Calculated properties

According to EAM (force field), Pt2Cu3Al5 (P4/mmm) ([110] axis strained uniaxially by +2.4%) (remark: doubtful: it relaxed to a cell whose proportions differ from the given one's by over 8%) has a volume of 15 Å³ per atom.
At the revTPSS level, In2BSbAs2 (Imm2) (remark: doubtful: it includes the strain energy of another functional's geometry) shows a formation energy of 0.2 eV per atom.
At the r2SCAN level, AgYS2O8 (C2/m) (with the lattice vectors of AgInS2O8) shows a median energy of the optical transitions of 11.87 eV.
According to r2SCAN, barium carbide (C2/c) has an elastic Debye temperature of 180.2 K.
According to HSE06+D3, PN2Cl5 (P1) has a calculated band gap of 4.4 eV.
According to PBEsol, NbFeIrNi (Pmmm) (-4.5% biaxial strain parallel to (001), zero out-of-plane strain) has an orbital moment of the most magnetic element of 0.034 μB, an energy relative to the unstrained cell of 102.1 meV/atom and a mean in-plane stress, positive in tension of -29.25 GPa.
According to PET-OMAD-S (machine-learned potential), Na4Al3Ge (Pmm2) has a bulk modulus of 26 GPa.
According to r2SCAN, Sr2ZrTaO6 (Fm-3m) has a formation energy of -3.3 eV per atom.
At the PBEsol level, BaLuTe2H (P4/mmm) (with the lattice vectors of BaLuTe2F) shows a bulk modulus of 40 GPa.
At the GFN1-xTB (tight binding) level, SnSi6C2Ge5 (R3m) shows a density of states within about 0.4 eV of the Fermi level of 0.112 states/eV per atom.
At the LDA level, silicon diselenide (Ibam) shows a calculated smallest direct gap of 2.069 eV.
According to MACE-MPA-0 (machine-learned potential), AcAgSeO6 (P312) has a volume of 15 Å³ per atom.
At the HSE03 level, Sc3FeSe6 (R-3) (remark: doubtful: the run may have ended in a false, metastable or unconverged electronic or spin state) shows a magnetic moment of 0.4 μB per atom.
According to r2SCAN, PrTeCl (P4/nmm) has a magnetic moment of 0.7 μB per atom.
At the HSE06 level, TiMnTe4 (C2/m) shows a magnetic moment of 0.6 μB per atom.
At the PBEsol level, YSb2 (P4/nmm) (with the lattice vectors of USb2) shows a density of states within about 0.4 eV of the Fermi level of 0.652 states/eV per atom.